Computed values

Within r²SCAN, brittle cleavage along a (101̄0) sheet of Mn solutes occupying Ta lattice sites in TaN (space group No. 187) (WC-type structure, 2.95 Mn per nm² or 1 per 4 primitive surface cells, neutral cell, cleaved between planes 1.70 Å apart, N-terminated on one side and Ta-terminated on the other) (remark: r2SCAN probably overstates the clean faces' magnetism) is found to have a maximum atomic moment m_max at a rigid cleavage opening of 0.25 Å of 3.45 μ_B, a maximum atomic moment m_max at a rigid cleavage opening of 0.45 Å of 3.50 μ_B, a maximum atomic moment m_max at a rigid cleavage opening of 0.53 Å of 3.52 μ_B, a maximum atomic moment m_max at a rigid cleavage opening of 0.65 Å of 3.54 μ_B, a maximum atomic moment m_max at a rigid cleavage opening of 0.9 Å of 3.59 μ_B and a maximum atomic moment m_max at a rigid cleavage opening of 1.4 Å of 3.71 μ_B.
An isolated [100] nanowire with a diameter of 0.83 nm, made of Nb₃Al (space group No. 223) (16 atoms per unit cell, composition Al₄Nb₁₂) was studied in PBEsol on rescaled r²SCAN geometries, where its maximum atomic magnetic moment equals 0.26 μ_B, its lowest signed atom-resolved magnetic moment (positive along the largest moment) equals -0.20 μ_B and its net total of the atom-resolved magnetic moments (16-atom cell) equals 0.18 μ_B.